We ran rev-vdW-DF2 on the reaction Ti(CH3CH(CH2)CH3)I3* → TiI3* + CH3CH(CH2)CH3* on Al-terminated γ-TiAl(110) (remark: this method missed its lab check) and found that its E$_a$ from the adsorbed reactant is 0.36 eV.
We ran RPBE//rev-vdW-DF2 on the reaction Al(N(CH3)2)(EtCp)* → Al(N(CH3)2)* + (EtCp)* on Al/Co-terminated CoAl(110) (remark: the program warned about an electronic state) and found that its E$_a$ from the adsorbed reactant is 0.16 eV.
When the reaction Ti(CH3NCH2)* → Ti* + CH3NCH2* on N/Ti-terminated TiN(100) is calculated with optB88-vdW//rev-vdW-DF2 (remark: the same calculation in rev-vdW-DF2 missed its lab check), the E$_a$ from the adsorbed reactant is 1.92 eV.
We ran optB88-vdW//rev-vdW-DF2 on the reaction Ta((CH3)3CN)(N(CH3)2)N* → Ta((CH3)3CN)(N(CH3)2)* + N* on N-terminated ε-TaN(10-11) (remark: the same calculation in rev-vdW-DF2 missed its lab check) and found that its E$_a$ from the adsorbed reactant is 1.10 eV.
When scission of surface-bound CCHC into surface-bound CHC and a carbon adatom on Rh(211) is calculated with optB88-vdW//rev-vdW-DF2 (remark: the same calculation in rev-vdW-DF2 missed its lab check), the E$_a$ from the adsorbed reactant is 1.21 eV.
We ran r2SCAN+rVV10//rev-vdW-DF2 on the dissociation of adsorbed CH$_3$CH(CH$_3$)C(CH$_3$)CH$_3$ into adsorbed CH$_3$C(CH$_3$)C(CH$_3$)CH$_3$ and H on Ru(10-11) (remark: the same calculation in rev-vdW-DF2 missed its lab check) and found that its E$_a$ from the adsorbed reactant is 0.01 eV.
When the reaction HfNCl* → HfN* + Cl* on Hf/N-terminated HfN(100) is calculated with RPBE//rev-vdW-DF2 (remark: the program warned about an electronic state), the E$_a$ from the adsorbed reactant is 0.66 eV.
We ran r2SCAN+rVV10//rev-vdW-DF2 on IrF* dissociation to Ir* and F* on Ir(211) at a preadsorbed O coverage of 11.0 nm⁻² (1.09 nm² surface supercell) (remark: the same calculation in rev-vdW-DF2 missed its lab check on clean surfaces' barriers; the layer rearranges into a higher form than its reference, and a lower one may exist; the barrier may be too high, as the path starts above the reactants' lowest state; the search may have missed a lower arrangement of the layer) and found that its E$_a$ from the adsorbed reactant is 0.44 eV.